{"formula": "low-density amorphous structure of InGaZnO4 at 4.75 grams per cubic centimetre", "case": "O atom (bonded to 1 Ga and 2 Zn; 2.65 Å from the defect) at an O vacancy holding two H (charge +2; as one H on metal and a hydroxyl; the missing O was bonded to 1 In and 3 Zn; nearest metals Zn at 1.9 Å, In at 1.9 Å, Zn at 2.0 Å, Zn at 3.1 Å and Zn at 3.2 Å)", "xc": "DFT-r2SCAN", "remark": "such values missed their lab check; a learned potential made the glass", "nuclear quadrupole coupling constant C_Q of ¹⁷O [MHz]": 4.96, "asymmetry parameter η of the electric field gradient tensor": 0.41}